With HSE06 on r2SCAN geometries, we obtain for an In atom (neighbours O at 2.07, 2.08, 2.10, 2.17 and 2.24 Å; nearest metal Ga at 2.92 Å; 2.35 Å from the defect) at an O vacancy (charge +1; the missing O was bonded to 3 In; nearest metals In at 2.0 Å, In at 2.2 Å, In at 2.3 Å, Ga at 3.3 Å and Ga at 3.7 Å) in amorphous InGaZnO4 of low density (4.75 g/cm³) (remark: a learned potential made the glass; this form is never the stable one in HSE06) a local s spin magnetization inside the PAW sphere of 0.011 electrons, a p-orbital spin population in the atom's PAW sphere of 0.004 electrons and a local d spin magnetization in the PAW sphere of 0.003 electrons.